{"compound": "CoPd2Al3", "space_group": "P-3m1", "method": "vdW-DF2", "electronic density of states near the Fermi level (within about 0.4 eV) [states/eV per atom]": 0.585, "ΔE_mix vs. Pm-3m PdAl and Pm-3m CoAl [meV/atom]": 72.14}
{"compound": "CrCu3Se2Te2", "space_group": "Cmm2", "method": "WC", "electronic density of states near the Fermi level (within about 0.4 eV) [states/eV per atom]": 0.383, "spin polarization near the Fermi level [%]": 74.46, "largest on-site spin moment [μB]": 1.393}
{"compound": "HfN6Ti4V", "space_group": "P4/mmm", "method": "r²SCAN+SOC", "electronic density of states near the Fermi level (within about 0.4 eV) [states/eV per atom]": 0.506}
{"compound": "S5Te3Zr4", "space_group": "P3m1", "method": "rVV10", "electronic density of states near the Fermi level (within about 0.4 eV) [states/eV per atom]": 0.359, "Voigt–Reuss–Hill shear modulus [GPa]": 16.96, "aggregate Young's modulus Y (VRH) [GPa]": 43.56, "C11 [GPa]": 93.11, "C12 [GPa]": 23.71, "C13 [GPa]": 14.45}
{"compound": "CPb2SiSn4", "space_group": "I-4", "method": "DFT-PBEsol", "electronic density of states near the Fermi level (within about 0.4 eV) [states/eV per atom]": 0.217, "Voigt–Reuss–Hill shear modulus [GPa]": 23.65, "aggregate Young's modulus Y (VRH) [GPa]": 61.66, "highest Gamma-point phonon wavenumber of the calculated cell [cm⁻¹]": 508.2, "ΔE_mix vs. I-42d Sn2PbSi and I-42d Sn2PbC [meV/atom]": 0.571, "Poisson's ratio ν_H in the Hill approximation": 0.304}
{"compound": "SSe7TiZr3", "space_group": "P3m1", "system": "+1% biaxial strain in (0001), no Poisson relaxation", "method": "DFT (LDA)", "electronic density of states near the Fermi level (within about 0.4 eV) [states/eV per atom]": 0.257, "energy relative to the unstrained structure [meV/atom]": 1.919, "half-trace of the in-plane stress tensor (compression negative) [GPa]": 1.383}
{"compound": "Hf2SSe4SnTe", "space_group": "P1", "method": "DFT-PBEsol", "electronic density of states near the Fermi level (within about 0.4 eV) [states/eV per atom]": 0.363}
{"compound": "NbPt3Ru6Ta2", "space_group": "C2/m", "method": "r²SCAN+SOC", "electronic density of states near the Fermi level (within about 0.4 eV) [states/eV per atom]": 0.691, "ΔE_mix vs. P4/mmm NbRu2Pt and P4/mmm TaRu2Pt [meV/atom]": -0.043}
{"compound": "AsBiLa3Sb", "space_group": "C2/c", "system": "0.5 GPa", "method": "GAM", "electronic density of states near the Fermi level (within about 0.4 eV) [states/eV per atom]": 0.361}
{"compound": "InNi2Sc", "space_group": "Immm", "method": "DFT-PBEsol", "remark": "doubtful: the average over energy may be far from the value at the Fermi level itself, and can even change the other way", "electronic density of states near the Fermi level (within about 0.4 eV) [states/eV per atom]": 0.665}
{"compound": "ZrTiN", "space_group": "Cmmm", "method": "DFT-PBEsol", "electronic density of states near the Fermi level (within about 0.4 eV) [states/eV per atom]": 0.553, "Voigt–Reuss–Hill shear modulus [GPa]": 113.2, "aggregate Young's modulus Y (VRH) [GPa]": 285.8, "highest Gamma-point phonon wavenumber of the calculated cell [cm⁻¹]": 594.8, "ΔE_mix vs. Pnnm Zr2N and Pnnm Ti2N [meV/atom]": 28.59, "Poisson's ratio ν_H in the Hill approximation": 0.263}
{"compound": "AlGa2Ni3", "space_group": "P4/mmm", "method": "r²SCAN+rVV10", "electronic density of states near the Fermi level (within about 0.4 eV) [states/eV per atom]": 0.444}
{"compound": "Ti8NbVCo2", "space_group": "I4/mmm", "method": "DFT (LDA)", "electronic density of states near the Fermi level (within about 0.4 eV) [states/eV per atom]": 1.552}
{"compound": "B2NiY", "space_group": "Amm2", "method": "DFT-HSE06", "electronic density of states near the Fermi level (within about 0.4 eV) [states/eV per atom]": 0.354, "Voigt–Reuss–Hill shear modulus [GPa]": 63.92, "aggregate Young's modulus Y (VRH) [GPa]": 165.6, "highest Gamma-point phonon wavenumber of the calculated cell [cm⁻¹]": 1052, "Poisson's ratio ν_H in the Hill approximation": 0.295, "longitudinal sound speed in the polycrystalline material [km s⁻¹]": 6.517}
{"compound": "Au4BaLa", "space_group": "Cmmm", "method": "vdW-DF", "electronic density of states near the Fermi level (within about 0.4 eV) [states/eV per atom]": 0.585}
{"compound": "LaTaTe4", "space_group": "Cmc21", "method": "DFT-PBEsol", "remark": "doubtful: it relaxed to a cell whose proportions differ from the given one's by over 8%", "electronic density of states near the Fermi level (within about 0.4 eV) [states/eV per atom]": 0.457}
{"compound": "Nb2Te", "space_group": "P4/nmm", "method": "HSE12s", "electronic density of states near the Fermi level (within about 0.4 eV) [states/eV per atom]": 0.563}
{"compound": "Nb4Rh4SbSn3", "space_group": "P-43m", "system": "under biaxial strain of +1% in the (111) plane", "method": "DFT-HSE06", "electronic density of states near the Fermi level (within about 0.4 eV) [states/eV per atom]": 0.729, "energy relative to the unstrained structure [meV/atom]": 3.317, "half-trace of the in-plane stress tensor (compression negative) [GPa]": 2.696}
{"compound": "Bi3Hf4Sb3Sn2", "space_group": "Fmm2", "method": "DFT (LDA)", "electronic density of states near the Fermi level (within about 0.4 eV) [states/eV per atom]": 0.404}
{"compound": "Ca3MgRh4N4", "space_group": "I-42m", "method": "TPSS", "electronic density of states near the Fermi level (within about 0.4 eV) [states/eV per atom]": 0.430}
{"compound": "Sr2Mg2HfScPt4", "space_group": "C222", "method": "DFT-r2SCAN", "electronic density of states near the Fermi level (within about 0.4 eV) [states/eV per atom]": 0.524, "highest Gamma-point phonon wavenumber of the calculated cell [cm⁻¹]": 311.2, "ΔE_mix vs. I-4m2 SrMgScPt2 and I-4m2 SrMgHfPt2 [meV/atom]": -7.142}
{"compound": "Cr4IrRh3", "space_group": "I4/mmm", "method": "DFT-r2SCAN", "electronic density of states near the Fermi level (within about 0.4 eV) [states/eV per atom]": 0.966, "highest Gamma-point phonon wavenumber of the calculated cell [cm⁻¹]": 257.8}
{"compound": "LaYC4", "space_group": "Cmmm", "method": "DFT (LDA)", "electronic density of states near the Fermi level (within about 0.4 eV) [states/eV per atom]": 0.316}
{"compound": "Cu4MgP2", "space_group": "P42/mnm", "method": "DFT (LDA)", "electronic density of states near the Fermi level (within about 0.4 eV) [states/eV per atom]": 0.167}
{"compound": "Au3CuNi6Zn2", "space_group": "C2/m", "method": "vdW-DF-cx", "electronic density of states near the Fermi level (within about 0.4 eV) [states/eV per atom]": 1.228, "spin polarization near the Fermi level [%]": -10.22, "largest on-site spin moment [μB]": 0.123}
{"compound": "C2CuP3", "space_group": "Cmcm", "method": "TASK", "electronic density of states near the Fermi level (within about 0.4 eV) [states/eV per atom]": 0.278}
{"compound": "SnZn2Zr3", "space_group": "P4/mmm", "method": "DFT-HSE06", "electronic density of states near the Fermi level (within about 0.4 eV) [states/eV per atom]": 0.602}
{"compound": "Ge2O12Y5", "space_group": "C2/m", "method": "WC", "electronic density of states near the Fermi level (within about 0.4 eV) [states/eV per atom]": 0.646}
{"compound": "Ce4GeMn4Si3", "space_group": "I4mm", "method": "HSEsol", "electronic density of states near the Fermi level (within about 0.4 eV) [states/eV per atom]": 0.713, "ΔE_mix vs. P4/nmm CeMnSi and P4/nmm CeMnGe [meV/atom]": 1.226}
{"compound": "CuHfTaZr", "space_group": "I4/mmm", "method": "BEEF-vdW", "electronic density of states near the Fermi level (within about 0.4 eV) [states/eV per atom]": 0.940}
{"compound": "Zn5Zr", "space_group": "P2/m", "method": "WC", "electronic density of states near the Fermi level (within about 0.4 eV) [states/eV per atom]": 0.395}
{"compound": "Ca5Cd", "space_group": "P4/mmm", "method": "DFT (LDA)", "electronic density of states near the Fermi level (within about 0.4 eV) [states/eV per atom]": 1.005}